First-principles data

Crystal & Space group & Case & Theory & Remark & Result \\
\hline
silicon (100) surface, 2×1 dimer reconstruction, with one hydrogen atom on each dimer atom & - & reaction Si-H* + Ru(cymene)(chd) → Si-Ru(chd)(cymene·H)* (Ru(cymene)(chd) = (1,3-cyclohexadiene)(p-cymene)ruthenium), 1.18 nm² slab cell, gas phase at 10 Pa & transition-state theory on r2SCAN+rVV10 & this method missed its lab check on sticking probabilities; a higher saddle may lie on the way; a lower path may exist; crowded by its periodic images; with estimated vibrations & log10 of the prefactor of the reaction from the adsorbed state in s⁻¹ at 250 °C 13.0; log10 of the forward rate constant from the adsorbed state (s⁻¹) at 250 °C 3.7 \\
free-standing graphene with a single C vacancy & - & in a periodic sheet of 71 atoms & rev-vdW-DF2 on r2SCAN+rVV10 geometries & - & total spin moment M$_s$ 1.85 Bohr magnetons \\
β-silicon nitride & P6$_3$/m & O–P complex (O$_{i}$–P$_{Si}$), charge 0, spin 1/2, about Cs symmetry, nucleus: N with 3 Si at 1.74 to 1.75 Å, 2.8 Å from the atom with the most spin, mean of 2 alike & HSE06 hybrid DFT & - & ¹⁴N isotropic hyperfine coupling constant 5.87 MHz; ¹⁴N anisotropic hyperfine constant b (A∥ = a + 2b) 3.69 MHz; C$_Q$(¹⁴N) -1.88 MHz; asymmetry parameter η 0.12; site spin magnetisation (Voronoi-cell integration) 0.063 electrons; s-projected spin magnetization within the atom's PAW sphere 0.003 electrons \\
single Cr atom on free-standing monolayer 1H-WSe$_2$ with a V_WSe3 vacancy complex (one W and three neighbouring Se, cut from the upper face) & - & - & RPBE on r2SCAN+rVV10 geometries & the same calculation in r2SCAN+rVV10 missed its lab check & maximum binding energy over all sites, relative to the free atom (positive = bound) 4.02 eV; transition-state energy for penetration relative to the free atom -3.85 eV; energy of the most strongly bound site measured from the adatom state on the pristine sheet -3.62 eV; energy relative to an adatom on the pristine sheet at the transition state for passing through -3.45 eV \\
interstitial hydrogen near the interface between Si$_3$N$_4$ and Si(001) & - & 0.5 Å from interface 1 into the Si, q = +1: bonded to 1 N, q = -1: bonded to 1 Si & r2SCAN meta-GGA & one site in one model; shallow levels aren't counted; its depth differs with its charge & equilibrium trap charge state with E$_F$ at E$_v$ of Si 1 e; equilibrium defect charge for the Fermi level at E$_C$ of Si -1 e \\
the reaction hfac* + H2O* → Hhfac* + OH* on Cu(111) & - & Hhfac: hexafluoroacetylacetone (enol), hfac: hexafluoroacetylacetonate & r2SCAN+rVV10//rev-vdW-DF2 & the same calculation in rev-vdW-DF2 missed its lab check; a lower minimum lies just before the saddle & barrier height from the separately adsorbed reactants 0.30 eV \\
gas-phase dissociation MoCp2F⁺ → MoCp2 + F⁺ & - & - & ωB97M-V//ωB97X-D3(BJ) & not checked against measurements & ΔE$_{diss}$(0 K) 15.82 eV \\
gallium zinc oxide (amorphous, 5 Ga per 1 Zn) & - & Ga atom (bonded to 5 O at 1.89 to 1.97 Å) (the higher in coupling of 2 such), no defects, quench #1 & HSE06 on r2SCAN geometries & such values missed their lab check; a learned potential made the glass & quadrupole interaction constant C_Q of the ⁷¹Ga nucleus 14.0 MHz \\
initially bare Al(111), after adsorbing 4.8 S per nm² & - & reaction 1/2 S2(g) → S(surface), 0.83 nm² cell & RPBE//r2SCAN+rVV10 & r2SCAN+rVV10 missed its lab check & avg. reaction energy, zero to current coverage -2.08 eV; interval-averaged reaction energy (coverage from 3.6/nm² to the current coverage) -1.74 eV \\
clean (100) surface of TiN & - & surface Ti atom (bonded to 5 N, and to 2 C of the adsorbate; 0.1 Å below the adsorbate-free surface's top heavy atom) beside intact adsorbed benzaldehyde, 0.86 nm⁻² coverage & RPBE ΔSCF on r2SCAN+rVV10 geometries & its lab check passed, but had no case like this & E$_B$(Ti 2p3/2) − E$_B$(substrate Ti 2p3/2) 0.14 eV \\
CH$_3$CCH$_2$N(CH$_3$)CH$_3$(a) → N(CH$_3$)$_2$(a) + CH$_3$CCH$_2$(a), NiSi(111), Ni/Si termination & - & - & rev-vdW-DF2 & - & C-N bond length in the transition state (breaking bond) 2.07 Å; modulus of the imaginary harmonic frequency of the transition structure on a rigid slab 314 1/cm; net charge on the adsorbate at the saddle point (Bader partitioning) -1.20 e; ZPE correction to E$_a$,fwd -0.12 eV \\
reaction TaHF$_3$(g) → TaF$_3$(g) + H(g) & - & - & ωB97M-V//ωB97X-D3(BJ) & not checked against measurements & 0 K bond dissociation energy 2.56 eV \\
the reactant complex of the gas-phase ligand exchange Si(CH3)3(N(CH3)2) + Al(CH3)3 → Si(CH3)4 + Al(N(CH3)2)(CH3)2 & - & singlet & r2SCAN-D4//ωB97X-D3(BJ) & not checked against measurements & enthalpy at 298 K with respect to the infinitely separated reactants -99.1 kJ/mol \\
Hf$_{0.5}$Zr$_{0.5}$O$_2$:Ca (Pca2₁, 3.12% cation-site substitution, 1.56% of O sites vacant for charge balance) & - & (111) epitaxial film, biaxial strain of -2%, alloy modelled by one Zr$_{16}$Hf$_{15}$CaO$_{63}$ SQS, spatially uniform switching via a tetragonal structure & r2SCAN+rVV10 & this method missed its lab check; the tetragonal structure is distorted; real films switch at far lower fields & intrinsic coercive field for forward switching, from the steepest slope of the energy path 9.3 MV/cm; intrinsic switching field from the maximum slope of the energy path, backward 7.8 MV/cm \\
amorphous In-Ga-Zn oxide (In:Ga:Zn = 2:1:1) & - & O atom (bonded to 3 In and 1 Zn at 1.93 to 2.21 Å), defect-free, quenched sample 6 & r2SCAN with semicore states & such values missed their lab check; a learned potential made the glass; the sign means little, as η is near 1 & ¹⁷O C_Q -1.53 MHz \\
substrate-free HfO$_2$ film 3 cation layers thick, cut parallel to the (101) plane of the tetragonal P42/nmc crystal & - & 3.6 x 3.6 x 5.2 Å reference cell for hkl, uncovered surfaces & one-shot HSE06 on r2SCAN+rVV10 orbitals and geometries & this method missed its lab check; the k-mesh can miss a band edge & mean bulk-based ionization potential (IP) of the top and bottom surfaces 8.41 eV \\
the aqueous oxidation of the Si-Si bond of SiH2(OH)-Si(SiH3)3 (a cluster model of silicon) by HO2⁻ & - & 3 further explicit waters, etchant at 1 mol/L, multistep oxidation & ωB97M-V/C-PCM//B3LYP-D4 & this method missed its lab check; the change with temperature is unreliable & log10 of the Eyring rate constant per bond (s⁻¹) at 80 °C and 1 M etchant 8.2 \\
3-layer stack of H-MoTe2 in AbA BcB CaC stacking & - & stacking read from the bottom up, capitals denote anions, electrostatically doped in a symmetric double-gate geometry, carrier temperature 300 K, ions clamped & DFT-LDA & not checked against measurements; rough if the carriers fill a light pocket & Fermi energy minus valence-band-edge energy at a sheet hole density of 3×10¹³ cm⁻² 13 meV; Fermi energy minus valence-band-edge energy at a sheet hole density of 1×10¹³ cm⁻² 42 meV; Fermi energy minus valence-band-edge energy at a sheet hole density of 0.3×10¹³ cm⁻² 75 meV; Fermi level relative to the conduction band minimum at an electron density of 0.3×10¹³ cm⁻² -71 meV; Fermi level relative to the conduction band minimum at an electron density of 1×10¹³ cm⁻² -38 meV; Fermi level relative to the conduction band minimum at an electron density of 3×10¹³ cm⁻² -3 meV \\
clean W(110) vs. a-Si$_3$N$_4$, σ(NH$_2$) = 4.3 nm⁻², σ(NH) = 4.3 nm⁻² & - & initial uptake of bis(tert-butylimido)bis(dimethylamido)molybdenum after the inhibitor butanal (100 Pa; a layer with a one-molecule gap in each cell wherever it stays), under 10 Pa of precursor & transition-state theory on optB88-vdW//r2SCAN+rVV10 (no better than guessing on published processes) & r2SCAN+rVV10 missed its lab check on sticking probabilities; first steps on ideal surfaces, not a film's selectivity; one patch of a glass that a learned potential made; the slab has a lower form; this approach missed its lab check on selectivity; uptake on W(110) is rough & log10 of the uptake rate ratio of W(110) to Si$_3$N$_4$ at 150 °C -15.0; log10 of the uptake rate ratio of W(110) to Si$_3$N$_4$ at 250 °C -12.7 \\
single gold adatom on bare WC(0001) ending in W & - & unreacted on the surface & RPBE & the same calculation in r2SCAN+rVV10 missed its lab check & binding energy relative to the free atom (positive = bound) 3.03 eV \\
amorphous phase of InGaZnO$_4$ (3 K/ps quench) & - & In atom (bonded to 6 O; 3.48 Å from the defect) at an O vacancy (charge 0; the missing O was bonded to 1 Ga and 2 Zn; nearest metals Zn at 1.5 Å, Ga at 1.7 Å, Zn at 1.9 Å, Zn at 3.2 Å and Zn at 3.5 Å) & HSE06 on r2SCAN geometries & such values missed their lab check, which had only other elements; a learned potential made the glass & ¹¹⁵In nuclear quadrupole coupling constant (C_Q) -379 MHz \\
clean (110) surface of molybdenum & - & reaction Ta(NtBu)(NMe2)3 → C10H26N4Ta* + H* (by C-H scission; Ta(NtBu)(NMe2)3 = (tert-butylimido)tris(dimethylamido)tantalum), 1.12 nm² slab cell, gas phase at 10 Pa & transition-state theory on rev-vdW-DF2//r2SCAN+rVV10 & this method missed its lab check on sticking probabilities; crowded by its periodic images; with estimated vibrations & log10 of the net rate per site in s⁻¹ at 150 °C, for this reaction in the absence of competing ones 4.1; log10 of the net rate per site in s⁻¹ at 250 °C, for this reaction in the absence of competing ones 4.1; log10 of the net rate per site in s⁻¹ at 350 °C, for this reaction in the absence of competing ones 4.0; log10 of the net rate per site in s⁻¹ at 450 °C, for this reaction in the absence of competing ones 4.0 \\
gas-phase dissociative electron attachment e⁻ + TaCl3(OEt) → TaCl2(OEt)⁻ + Cl & - & - & ωB97M-V//ωB97X-D3(BJ) & not checked against measurements & thermochemical threshold at 0 K 3.50 eV \\
the gas-phase ion-pair formation e⁻ + MnO2F → MnOF⁺ + O⁻ + e⁻ & - & - & ωB97M-V//ωB97X-D3(BJ) & not checked against measurements; unsure, as CCSD(T) disagrees; a ground state's spin is unsure; spin-contaminated & thermochemical threshold at 0 K 12.10 eV \\